Computed values

1. Ba<sub>6</sub>ZnSnO<sub>2</sub> (Imm2, #44): DFT-r2SCAN theoretical density 5.32 g/cc, energy relative to the most stable decomposition products 30 meV/atom, atomization energy per atom 3.64 eV/atom, N(E<sub>F</sub>) 0.33 per eV per atom
2. Rh7CuGe8 (Cm): DFT-r2SCAN theoretical density 9.37 g/cc, energy relative to the most stable decomposition products -10 meV/atom, atomization energy per atom 5.06 eV/atom, N(E<sub>F</sub>) 0.26 per eV per atom
3. TlLaSc7In7F48 (R3): r²SCAN0 theoretical density 3.81 g/cc, energy relative to the most stable decomposition products 23 meV/atom
4. Ir<sub>2</sub>Si<sub>3</sub>Te<sub>3</sub> (R-3, #148): r²SCAN+rVV10 theoretical density 8.22 g/cc, energy relative to the most stable decomposition products 6 meV/atom, atomization energy per atom 5.08 eV/atom
5. CrRh<sub>2</sub> (P6<sub>3</sub>/mmc, #194): DFT-r2SCAN theoretical density 10.58 g/cc, energy relative to the most stable decomposition products 53 meV/atom, atomization energy per atom 4.89 eV/atom, N(E<sub>F</sub>) 0.79 per eV per atom
6. La<sub>10</sub>Bi<sub>8</sub>O<sub>27</sub> (P1, #1): DFT-r2SCAN theoretical density 7.09 g/cc, energy relative to the most stable decomposition products 3 meV/atom, atomization energy per atom 5.65 eV/atom
7. Y<sub>2</sub>NiSi<sub>3</sub> (Fddd, #70): DFT-r2SCAN theoretical density 4.81 g/cc, energy relative to the most stable decomposition products -24 meV/atom, atomization energy per atom 5.39 eV/atom, N(E<sub>F</sub>) 0.40 per eV per atom
8. BiRh<sub>2</sub>Te<sub>3</sub> (Pc, #7): DFT-PBEsol theoretical density 9.79 g/cc, N(E<sub>F</sub>) 0.63 per eV per atom
9. MgHf<sub>7</sub>O<sub>6</sub>N<sub>6</sub> (Pa-3, #205): DFT-r2SCAN theoretical density 9.72 g/cc, energy relative to the most stable decomposition products 7 meV/atom, atomization energy per atom 7.32 eV/atom
10. Li6MgTe4 (Cmcm): r²SCAN+rVV10 theoretical density 3.47 g/cc, energy relative to the most stable decomposition products 25 meV/atom, atomization energy per atom 3.09 eV/atom
11. Ra<sub>5</sub>Ag<sub>10</sub>HfGe<sub>4</sub>S<sub>20</sub> (I222, #23): DFT-r2SCAN theoretical density 5.47 g/cc, energy relative to the most stable decomposition products 13 meV/atom, atomization energy per atom 3.90 eV/atom
12. BaSrBiScO<sub>6</sub> (I-4, #82): DFT-r2SCAN theoretical density 6.68 g/cc, energy relative to the most stable decomposition products 15 meV/atom, atomization energy per atom 5.38 eV/atom
13. Ni<sub>2</sub>ZnSi<sub>3</sub> (P-4m2, #115), without spin polarization: DFT-r2SCAN theoretical density 5.58 g/cc, atomization energy per atom 4.46 eV/atom, N(E<sub>F</sub>) 0.249 per eV per atom
14. KSr4SiS4 (Pban): DFT-r2SCAN theoretical density 3.22 g/cc, energy relative to the most stable decomposition products 44 meV/atom, atomization energy per atom 4.40 eV/atom
15. ScHf6Sn2N6 (R-3m): DFT-r2SCAN theoretical density 11.47 g/cc, energy relative to the most stable decomposition products 62 meV/atom, atomization energy per atom 6.74 eV/atom, N(E<sub>F</sub>) 0.28 per eV per atom
16. K<sub>2</sub>ThTi<sub>2</sub>O<sub>7</sub> (Cmc2<sub>1</sub>, #36): DFT-r2SCAN theoretical density 5.30 g/cc, energy relative to the most stable decomposition products 10 meV/atom, atomization energy per atom 6.29 eV/atom
17. spinel ZnSc<sub>2</sub>Se<sub>4</sub>: DFT-r2SCAN theoretical density 4.70 g/cc, energy relative to the most stable decomposition products 14 meV/atom, atomization energy per atom 4.44 eV/atom
18. Na<sub>2</sub>BaCrO<sub>5</sub> (I4/mcm, #140): DFT-r2SCAN theoretical density 3.93 g/cc, energy relative to the most stable decomposition products 44 meV/atom, atomization energy per atom 4.61 eV/atom, N(E<sub>F</sub>) 0.19 per eV per atom
19. TiNi<sub>5</sub>Pt<sub>5</sub>ZnAl<sub>8</sub> (I-4m2, #119): DFT-PBEsol theoretical density 10.05 g/cc, energy relative to the most stable decomposition products 45 meV/atom, N(E<sub>F</sub>) 0.49 per eV per atom
20. NiAu<sub>11</sub>Tl<sub>5</sub>GeAs<sub>4</sub>P<sub>8</sub> (Pm, #6): DFT (LDA) theoretical density 10.50 g/cc, energy relative to the most stable decomposition products 87 meV/atom, N(E<sub>F</sub>) 0.30 per eV per atom
21. CaIrO<sub>3</sub> (C2/m, #12): DFT-r2SCAN theoretical density 7.72 g/cc, energy relative to the most stable decomposition products 87 meV/atom, atomization energy per atom 5.36 eV/atom, N(E<sub>F</sub>) 0.24 per eV per atom
22. alpha-Al<sub>4</sub>SiC<sub>4</sub>: DFT-r2SCAN theoretical density 3.04 g/cc, energy relative to the most stable decomposition products 149 meV/atom, atomization energy per atom 5.59 eV/atom [measured: density = 3.03 g/cm³ (hexagonal)]
23. Ti<sub>4</sub>SiB<sub>7</sub> (Pmmm, #47): DFT-PBEsol theoretical density 4.53 g/cc, energy relative to the most stable decomposition products 31 meV/atom, N(E<sub>F</sub>) 0.16 per eV per atom
24. Y<sub>3</sub>ZnPO<sub>3</sub>F<sub>2</sub> (R-3m, #166): DFT-r2SCAN theoretical density 5.17 g/cc, energy relative to the most stable decomposition products 2 meV/atom, atomization energy per atom 6.11 eV/atom